DFT results

## Co3 W1 in P-6m2, no. 187
PBEsol+DMFT results
largest lasting moment of a d shell in the paramagnet: 0.809 μB
largest instantaneous moment of a d shell: 1.627 μB
mass enhancement of the quasiparticles: 1.975

## Co7 Ru1 in Pmmm, no. 47
PBEsol+DMFT results
largest lasting moment of a d shell in the paramagnet: 0.859 μB
largest instantaneous moment of a d shell: 1.648 μB
mass enhancement of the quasiparticles: 2.221